At the r²SCAN level, an O atom (bonded to 3 In and 1 Zn; 2.93 Å from the defect) at an O vacancy (charge 0; the missing O was bonded to 1 In, 1 Ga and 1 Zn; nearest metals Ga at 1.6 Å, In at 2.4 Å, Zn at 2.5 Å, Zn at 2.8 Å and In at 3.0 Å) in amorphous InGaZnO4 (cooled at 270 K/ps) (remark: such values missed their lab check; a learned potential made the glass; it may ionize in a larger cell) shows a ¹⁷O quadrupole coupling constant (C_Q) of 1.70 MHz and an asymmetry parameter η of the electric field gradient tensor of 0.33.